DFT results

Formula & Space group & System & Method & Remark & Result \\
\hline
methylated amorphous SiO2 with 2.8 Si-CH3/nm² and 1.4 OH/nm² (model of SiOCH) & - & reaction O-H* + Ru(tmm)(CO)3 → O-Ru(CO)3(tmm·H)* (Ru(tmm)(CO)3 = tricarbonyl(trimethylenemethane)ruthenium) at a full inhibitor layer of HCOOH (bound by HCOOH + OH* → CHO2* + H2O; 1.4 per nm²), less one molecule per cell,, in-plane cell area 1.45 nm² & optB88-vdW//r2SCAN+rVV10 & not checked against measurements; one patch of a glass that a learned potential made; the slab may have a lower form & ΔE_TS (vs. separated reactants) 1.88 eV; activation energy E_a referenced to the adsorbed state 2.56 eV; transition-state energy difference between the inhibited and uninhibited surfaces (inhibited − uninhibited, each at its best site) 1.66 eV; final-state energy with products adsorbed, relative to reactants at infinite separation 0.89 eV \\
c-Si & - & interstitial zinc atom (Zn_i), neutral charge state & PBEsol & from a small supercell, whose images affect the defect strongly & diagonal element of the isotropic on-site force-constant matrix of Zn 5.8 eV/Å² \\
β-SiC & - & oxygen–vacancy complex (O_C–Vac_C), 3C polytype, charge +1, spin 1/2, about Cs symmetry, nucleus: C with 4 Si at 1.87 to 1.90 Å, 1.87 Å from the atom with the most spin, mean of 2 alike & r2SCAN on HSE06 geometries & in a test radical the isotropic part was over 25% off the all-electron value & isotropic ¹³C hyperfine coupling constant 30.8 MHz; dipolar ¹³C hyperfine coupling constant T (A∥ = a_iso + 2T) 5.89 MHz \\
cubic GaSb & - & indium replacing gallium (In_Ga), neutral charge state & r²SCAN & - & In off-centering distance d_off 0.01 Å \\
CH3CH2CH2CH2 adsorbate on (021)-oriented C49 TiSi2 terminated by its Si plane (lattice constants a < c < b) & - & - & RPBE//rev-vdW-DF2 & the same calculation in rev-vdW-DF2 missed its lab check & formation energy referenced to gas-phase CH4 and H2 2.83 eV \\
ZrRuAs & P-62m & r2SCAN structure & PBEsol & - & ⟨v_F⟩ 2.56 ×10⁵ m/s \\
few-layer WSe2 (N = 3) with an AbA-BcB-CaC stacking pattern & - & site letters run upward, cations lowercase and anions uppercase, doped between two symmetric gate electrodes, Fermi statistics at 300 K, nuclei fixed & rev-vdW-DF2 & not checked against measurements; rough if the carriers fill a light pocket & electron chemical potential referenced to the valence band maximum (VBM) at a hole density p_2D = 3×10¹³ cm⁻² -62 meV; electron chemical potential referenced to the valence band maximum (VBM) at a hole density p_2D = 1×10¹³ cm⁻² -9 meV; electron chemical potential referenced to the valence band maximum (VBM) at a hole density p_2D = 0.3×10¹³ cm⁻² 31 meV; height of the Fermi level above the bottom of the conduction band at 0.3×10¹³ electrons per square centimeter -67 meV; height of the Fermi level above the bottom of the conduction band at 1×10¹³ electrons per square centimeter -33 meV; height of the Fermi level above the bottom of the conduction band at 3×10¹³ electrons per square centimeter 2 meV \\
interstitial B at the (211) twin boundary in θ-CuAl2 & - & 1.36 solute atoms per nm² & r2SCAN + Landauer transport & this method missed its lab check on pure metals' clean boundaries; may include another fault beside the boundary; may not be converged & Δγ_GB (specific resistance change from the clean GB) 0.071 fΩ m²; resistance-area product 0.985 fΩ m²; mean electron reflection probability 48.4 %; ballistic Landauer conductance per unit area 0.4911 ×10¹⁵ S/m² \\
bare Ru(0001) & - & surface Ru atom (bonded to 9 Ru, and to Ta of the adsorbate; 0.1 Å below the adsorbate-free surface's top heavy atom) beside intact adsorbed TaCl5, coverage 0.99 per nm² & r2SCAN ΔSCF on r2SCAN+rVV10 geometries & its lab check passed, but had no case like this & ruthenium 3d5/2 electron binding energy below the Fermi level after calibration against a single experimental peak 279.61 eV; Ru 3d5/2 CLS relative to the substrate component -0.39 eV; Ru 3d5/2 initial-state shift vs. the substrate line -0.43 eV; core-hole screening contribution to the Ru 3d5/2 BE shift relative to the substrate signal 0.04 eV \\
gaseous SnO & - & name: tin monoxide & ωB97M-V//ωB97X-D3(BJ) & - & ΔE_relax (cation, neutral geometry → cation geometry) -0.38 eV; change in anion energy upon geometry optimization from the neutral structure -0.07 eV \\
Cu adatom on Al/Cu-terminated D513 Cu2Al3(11-20) & - & ideal, unreconstructed surface & RPBE & not checked against measurements; this ideal face wouldn't be stable in equilibrium & effective formation energy at 300 °C relative to the stoichiometric bulk crystal -0.02 eV \\
Ru_i in Si-rich a-SiN:H with 13 at.% H & - & net charge -1, mean of per-cell minimum-energy sites & r²SCAN & this method missed its lab check; the glass is a bond-switching model & nearest-neighbour distance from Ru 1.66 Å \\
fluorinated β-Ga2O3(010), with 11.6 F per nm² & - & reaction Ga(CH3CN)* + CH3CN(g) → Ga(CH3CN)2* at a top Ga atom (originally bonded to 3 F and 2 O), 1.37 nm² cell & HSE06-D3(BJ)//r2SCAN+rVV10 & not checked against measurements; a state may be metastable; the surface is metastable, as it has a lower form & ΔE_rxn for the ligand-uptake step -0.33 eV \\
the reactant complex of the gas-phase protolysis ScBr3 + N2H4 → Sc(NH2NH)Br2 + HBr & - & singlet & ωB97X-D3(BJ) & - & Sc–Br distance (bond broken in the reaction) 2.47 Å; Mayer bond order for the scandium–bromine bond that undergoes cleavage in the reaction 0.96; H–N distance (bond broken in the reaction) 1.02 Å; Mayer bond order for the hydrogen–nitrogen bond that undergoes cleavage in the reaction 0.94; r_Sc–N (bond formed during the reaction) 2.25 Å; bond order (Mayer) of the Sc–N bond formed on going from reactants to products 0.66 \\
extra H atom at the dangling bond of a C atom bound to three Si atoms near the interface of SiO2 on the (0001) and (000-1) faces of 4H-SiC & - & in the 4H-SiC, 0.9 Å away from interface 2 with SiO2, C face (000-1) & r²SCAN & one site in one model; a lower structure may be missing; the same calculation in HSE06 missed its lab check & binding energy (positive if bound) relative to interstitial H 7.0 Å into the 4H-SiC (Fermi level at the VBM of 4H-SiC) 3.07 eV; binding energy (positive if bound) relative to interstitial H 7.0 Å into the 4H-SiC (Fermi level at mid-gap of 4H-SiC) 4.37 eV; binding energy (positive if bound) relative to interstitial H 7.0 Å into the 4H-SiC (Fermi level at the CBM of 4H-SiC) 2.10 eV \\
free-standing (101) slab of tetragonal (P42/nmc) Hf0.5Zr0.5O2 with 5 cation layers & - & indices defined for lattice constants 3.6, 3.6, 5.2 Å, hafnium and zirconium occupying alternate planes, double-sided adsorption with 5 H2O per side in a 45 Å² cell & r2SCAN+rVV10 & not checked against measurements; some molecules are loosely bound and turn easily; sensitive to the arrangement of H; the k-mesh can miss a band edge & EA (bulk band edge, higher-vacuum-level surface) 1.44 eV; bulk-referenced electron affinity (lower-vacuum-level side) 0.55 eV \\
interstitial O in amorphous In-Zn oxide (In:Zn = 5:1) & - & at a site where it rests at charge 0 as a peroxide ion, with O bonded to In at 2.26 Å, In at 2.33 Å, and O bonded to Zn at 2.06 Å, In at 2.29 Å, In at 2.36 Å, Fermi level at the conduction band minimum, against ½O2 & HSE06 & a learned potential made the glass; not checked against measurements, and a related check on crystals missed; a single hole may be bound too weakly; one site in one model & E_form, charge state -1 0.32 eV \\
wet-etch step in which aqueous OH⁻ breaks the Si-O bond of Si(OH)2-O in a Si(OH)2O(SiH2O) ring model of strained SiO2 & - & extra explicit waters: 3, etchant: 1 M, mechanism: associative & B3LYP-D4/C-PCM & this method missed its lab check & Gibbs free energy increase at 25 °C between the two points that define the ωB97M-V barrier 47.6 kJ/mol \\
gaseous Te(NMe2)2 & - & name: bis(dimethylamido)tellurium & ωB97M-V//ωB97X-D3(BJ) & - & Te 5p character of the orbital vacated on vertical ionization 95 %; RMS radius of the orbital vacated by vertical ionization 1.7 Å \\
amorphous Al2O3 with 7.2 OH per nm² & - & reaction O-H* + InCp → O-In* + CpH (InCp = (cyclopentadienyl)indium), 1.11 nm² cell, gas at 10 Pa & transition-state theory on HSE06-D3(BJ)//r2SCAN+rVV10 & not checked against measurements; one patch of a glass that a learned potential made; the slab has a lower form & activation energy from the local Arrhenius slope for gaseous product desorption at 250 °C 0.44 eV; decadic logarithm of the rate constant for release of the gaseous product from the surface in s⁻¹ at 250 °C 12.0 \\
amorphous InGaZnO4 (cooled at 3 K/ps) & - & O atom (bonded to 1 Ga and 2 Zn; 2.77 Å from the defect) at an O vacancy holding two H (charge 0; as two H on metals; the missing O was bonded to 3 In and 1 Zn; nearest metals Zn at 1.9 Å, In at 2.2 Å, In at 2.2 Å, In at 2.3 Å and Ga at 3.1 Å) & LAK on r2SCAN geometries & such values missed their lab check; a learned potential made the glass & ¹⁷O quadrupole coupling constant (C_Q) 4.45 MHz \\
anatase TiO2 (100) (bulk I41/amd, free-standing slab, 8 cation layers) & - & 2×1 supercell, 4 HCl adsorbed on each surface per 72 Å² cell & r2SCAN on r2SCAN+rVV10 geometries & not checked against measurements; sensitive to the arrangement of H & abs. face-to-face vacuum-level offset 0.01 eV \\
the aqueous oxidation of the Si-H bond of Si(GeH3)(SiH3)(OH)-H (a cluster model of SiGe) by peracetic acid & - & 3 further explicit waters, etchant at 1 mol/L, multistep oxidation & ωB97M-V/C-PCM//B3LYP-D4 & this method missed its lab check & largest free energy barrier at 25 °C measured from the reactants or any preceding minimum 111.7 kJ/mol; log₁₀(k_TST/s⁻¹) per bond (25 °C, [etchant] = 1 M) -6.8 \\
calcium–bismuth neutral-atom pair in isolation & - & ΔE = E_pair − ΣE_atom, lowest electronic state identified & scalar-relativistic PBE0 & not checked against measurements & E_int at R = 0.7 Å 766.9 eV; E_int at R = 0.8 Å 471.9 eV; E_int at R = 0.9 Å 304.2 eV; E_int at R = 1 Å 202.7 eV \\